Simulation summary

Task: estimate the r2SCAN result for Ti4CuO2 (R-3m).
Answer: bulk modulus 181 GPa

Q: What does r2SCAN+U+rVV10 give for CuMn3Br8 (C2/m, No. 12)?
A: The bulk modulus is 22 GPa.